{"compound": "HgZn2Te3", "space_group": "Cc", "system": "(010) surface, 6.6 Å film", "method": "HSE06", "surface energy γ [J m⁻²]": 0.22}
{"compound": "tetragonal La₂ScRh₄P₃", "space_group": "P4̄m2, tetragonal", "system": "neutral Laᵢ defect, 30-atom supercell, referenced to the pure elements", "method": "mBEEF", "remark": "doubtful: it includes the strain energy of another functional's geometry", "E_form [eV]": 3.93}
{"compound": "monoclinic TaPt₃Ni", "space_group": "C2/c, monoclinic", "method": "r²SCAN", "shortest nearest-neighbor distance [Å]": 2.704}
{"compound": "tetragonal Rh₃Si", "space_group": "I4/mcm, tetragonal", "system": "(101) facet, 4.3 Å thick film", "method": "r²SCAN+SOC", "average DOS within approximately ±0.2 eV of the Fermi level [states/eV per atom]": 1.262}
{"compound": "SmCoGe", "system": "film with its surfaces parallel to the (100) planes, thickness ≈ 11 Å, Si substituted for the outermost Ge", "method": "PBEsol+DMFT", "maximum dynamically screened moment of a d shell in the paramagnetic state [μ_B]": 0.190, "max. instantaneous d moment [μ_B]": 1.452, "quasiparticle mass enhancement factor m*/mb": 1.243}
{"compound": "tetragonal actinium oxychloride", "space_group": "P4/nmm, tetragonal", "system": "(100) facet, 8.4 Å thick film", "method": "r²SCAN", "E_vac − E_VBM [eV]": 5.49}
{"compound": "hexagonal MgCu₂In", "space_group": "P6₃/mmc, hexagonal", "system": "Ag_Cu defect, 1-in-12 replacement", "method": "optB88-vdW", "remark": "doubtful: it includes the strain energy of another functional's geometry", "ΔE_sub [eV]": 0.04}
{"compound": "2H-molybdenum diselenide", "space_group": "P6₃/mmc, hexagonal", "system": "Ni_Mo defect, 1-in-8 replacement", "method": "PBEsol", "remark": "doubtful: it includes the strain energy of another functional's geometry", "ΔE_sub [eV]": 3.34}
{"compound": "PdAuSb₂", "system": "film with its surfaces parallel to the (101̄0) planes, thickness ≈ 15 Å, As substituted for the outermost Sb", "method": "r²SCAN", "average DOS within approximately ±0.2 eV of the Fermi level [states/eV per atom]": 0.440}
{"compound": "tetragonal Y₂CoZn", "space_group": "P4/mmm, tetragonal", "method": "OFR2", "remark": "doubtful: it includes the strain energy of another functional's geometry", "ΔEf [eV/atom]": -0.28}
{"compound": "tetragonal V₅Mo₃", "space_group": "P4/mmm, tetragonal", "system": "(110) facet, 8.5 Å thick film", "method": "HISS", "average DOS within approximately ±0.2 eV of the Fermi level [states/eV per atom]": 0.664}
{"compound": "monoclinic Hf₂TiN₃", "space_group": "P2₁/m, monoclinic", "method": "MS-PBEl", "average DOS within approximately ±0.4 eV of the Fermi level [states/eV per atom]": 0.350}